Simulation summary

La3BiSc2Al2O12 in P-4, No. 81 by PW91 (remark: doubtful: it includes the strain energy of another functional's geometry) → energy of mixing from La2ScAlO6 and Bi2ScAlO6 in the I4/m structure -0.857 meV/atom